Simulation summary

formula	symmetry	theory	average QTAIM atomic volume of Pr [Å³]	average QTAIM atomic volume of Sb [Å³]	average QTAIM atomic volume of O [Å³]
PrSbO₄	P2₁/c, #14	r²SCAN	17.8	9.0	14.9